formula & system & method & remark & short lattice constant of the pseudocubic cell [Å] & intermediate pseudocubic lattice parameter [Å] & longest pseudocubic lattice parameter [Å] \\
\hline
HfO2 in the orthorhombic Pbcn structure with 6.25% Be on the cation sublattice and 3.12% charge-compensating vacancies on the O sublattice & stress-free, one quasi-random Hf30Be2O62 cell & r²SCAN & not checked against measurements & 4.967 & 5.181 & 5.646 \\